Formula & Symmetry & Case & Theory & Workfunction [eV] \\
\hline
palladium silicide (Pd9Si2) & Pnma & (100) facet & r2SCAN & 4.96 \\